Computed values

According to transition-state theory on optB88-vdW//r2SCAN+rVV10, tetrakis(tert-butoxo)hafnium adsorbed on chlorinated monoclinic HfO₂(-111) surface with 2.3 terminal and 6.9 bridging Cl atoms per nm² (simulation cell cross-section 1.31 nm²) (remark: not checked against measurements; includes the strain of a crowded layer) has an activation energy for molecular desorption from the Arrhenius equation at 250 °C of 1.19 eV, a 150 °C rate constant for desorption as the intact molecule, as log10(k/s⁻¹) of 5.0, a 250 °C rate constant for desorption as the intact molecule, as log10(k/s⁻¹) of 7.7, a 350 °C rate constant for desorption as the intact molecule, as log10(k/s⁻¹) of 9.5 and a 450 °C rate constant for desorption as the intact molecule, as log10(k/s⁻¹) of 10.8.
According to transition-state theory on r2SCAN+rVV10, bis(ethylcyclopentadienyl)ruthenium adsorbed on a full inhibitor layer of aniline (bound by aniline → C6H6N* + ½ H2; 4.0 per nm²), less one molecule per cell, on Ru(0001), with a quarter layer of O in hcp hollows (2×2) (1.76 nm² cell) (remark: not checked against measurements; with estimated vibrations) has an activation energy for molecular desorption from the Arrhenius equation at 250 °C of 0.76 eV, a log10 of the pre-exponential factor for molecular desorption in s⁻¹ at 250 °C of 18.2, a 150 °C rate constant for desorption as the intact molecule, as log10(k/s⁻¹) of 9.2, a 250 °C rate constant for desorption as the intact molecule, as log10(k/s⁻¹) of 10.9 and a 350 °C rate constant for desorption as the intact molecule, as log10(k/s⁻¹) of 12.1.
According to transition-state theory on r2SCAN+rVV10, WOCl4 adsorbed on a full inhibitor layer of butanethiol (bound by BuSH → C4H9S* + ½ H2; 6.1 per nm²), less one molecule per cell, on bare W(110) (1.48 nm² cell) (remark: not checked against measurements; it binds more strongly between the inhibitors; the adsorbed precursor is ionized, so this holds only at about one per cell; the reference layer relaxed to a lower form; with estimated vibrations) has an activation energy for molecular desorption from the Arrhenius equation at 400 °C of 1.63 eV, a log10 of the pre-exponential factor for molecular desorption in s⁻¹ at 400 °C of 16.7, a 250 °C rate constant for desorption as the intact molecule, as log10(k/s⁻¹) of 1.0, a 400 °C rate constant for desorption as the intact molecule, as log10(k/s⁻¹) of 4.5 and a 550 °C rate constant for desorption as the intact molecule, as log10(k/s⁻¹) of 6.7.